* Ta2NbV2N5 (P3m1): PBEsol (remark: without LO-TO splitting) highest phonon wavenumber at q = 0 (without LO–TO splitting) 646 cm^-1
* trigonal Na2RbCs3As2 (P3m1), constrained to the Cs3RbNa2P2 lattice: PBEsol min. optical phonon freq. at Γ (imag. as negative) 34.50 cm^-1
* tetragonal La3Ba (P4/mmm): PET-MAD-S 1.6 (machine-learned potential) C44 9.92 GPa, Poisson's ratio from the Hill-averaged bulk and shear moduli 0.355, polycrystalline longitudinal sound velocity 2.192 km s⁻¹, transverse sound velocity vt of the polycrystalline aggregate 1.040 km s⁻¹, θD from elastic constants 101.1 K
* CsRbThBaS4 (P2/m): PBEsol formation energy -1.8 eV per atom
* rhombohedral BiInRb2I6 (R3): r2SCAN mh* (harmonic average over directions) 0.163 m0, polycrystalline shear modulus in the Voigt-Reuss-Hill approximation 4.25 GPa, modulus of elasticity (Hill average) 11.39 GPa, C11 19.49 GPa, C12 11.30 GPa
* rhombohedral Ir2Nb3Ti3 (R32): r2SCAN 300 K lattice-scattering resistivity in the basal plane 35.13 μΩ·cm, e-ph resistivity at room temperature (I ∥ c) 30.75 μΩ·cm, dimensionless electron–phonon coupling λel-ph 0.327, electron mean free path at room temperature 4.954 nm
* tetragonal PtZr2H2 (I4/mmm): r2SCAN ρ0λ along c 9.617 10⁻¹⁶ Ω m²
* monoclinic AlIn3N3Sb (Cm): PBEsol volume per atom 18 Å³/atom
* tetragonal AlB4N5 (I-4): BEEF-vdW min. optical phonon freq. at Γ (imag. as negative) 452.6 cm^-1
* tetragonal NaH4WNS4 (I-4): evGW0@r2SCAN theoretical minimum direct energy gap 4.004 eV
* monoclinic TiTeSe4 (C2/m): r2SCAN+D3(BJ) average of the 6 shortest interatomic distances from the Ti site 2.587 angstrom
* NbPtGe (P63mc): HSE06 formation energy -0.6 eV per atom
* hexagonal zinc monoxide (P63mc), biaxial ε∥ = +1%, (11-20) plane: r2SCAN volume per atom 12 Å³/atom
* cubic calcium dichloride (Fm-3m): PET-OMAD-S (machine-learned potential) K0 43 GPa
* cubic ZrAg3KSe4 (P-43m), +1.6% [110] uniaxial strain: TASK theoretical minimum direct energy gap 3.090 eV
* Ag2MnSbS4 (I-42m): LDA N(E) within ~0.4 eV of EF 0.302 states/eV per atom, spin polarization around the Fermi energy 40.87 %, maximum site-projected spin moment 3.807 μ_B